Task: estimate the DFT (PBEsol) result for the band of the bend of OH bonded to Si (mixed with the Si-O stretch of OH bonded to Si; motion of the slab's own bonds; the 3rd highest in wavenumber of 3 such; one mode per cell) at the reacting site before the step Mg-O-H* + HfCl4 → Mg-O-HfCl3* + HCl (earlier: MgCp2 binds at O-H and loses Cp as CpH, then H2O replaces the grafted group's Cp with OH, releasing CpH) on OH-terminated α-cristobalite SiO2(101) with 4.9 single Si-OH groups per nm² (cell area 1.6 nm²) (remark: not checked against measurements; other bonds also changed, which the equation doesn't show; rough, from few k-points).
Answer: infrared intensity per cell, sum of the two in-plane polarizations 80 km/mol